Computed values

GGA-PBEsol predicts that Ni3Sc2V11 [P4/mmm] has a modulus of elasticity in shear of 40 GPa and a tensile modulus of 113 GPa.

r²SCAN gives the (201) surface of Ta2Nb4PtAl [Pmmm] a γ_surf of 2.47 J/m^2.

r2SCAN+rVV10 gives Ca3Te4Y [Cmmm] a modulus of elasticity in shear of 30 GPa and a tensile modulus of 74 GPa.

r²SCAN predicts that Ba2CdO6Sb [Fm-3m] has a largest atomic magnetic moment of 0.16 μB, a net magnetization of 0.08 T, a Fermi-level spin polarization magnitude of 97 % and a magnetic energy difference ΔE = E_other − EFM (lowest-energy other order) of 7 meV per magnetic atom.